P diffusion along the Σ9 (221)[1-10] symmetric tilt grain boundary in fcc Rh by GGA-PBEsol (remark: the same calculation in r2SCAN missed its lab check) -> E(substitutional P) − E(most stable P state there) 0.46 eV, energy of the P–vacancy complex on Rh sites above the most stable P configuration there 1.56 eV, ΔE_int for P (interstitial or interstitialcy, relative to the most stable P state there) 0.00 eV